r2SCAN0 run on BeCdGeTe4 (space group I-4) finished: calculated bandgap = 2.0 eV
r2SCAN+rVV10+SOC run on AlGeTe3 (space group P-31m, trigonal) finished: calculated smallest valence-to-conduction band gap at the same k-point = 1.214 eV
r2SCAN run on Ba3STe2 (space group I4/mmm) (remark: without LO-TO splitting) finished: top zone-centre optical mode = 182 cm⁻¹
PET-OMat-S (machine-learned potential) run on ordered GaP0.25As0.5Sb0.25 (space group R3m, rhombohedral) finished: volume per atom = 25 A^3/atom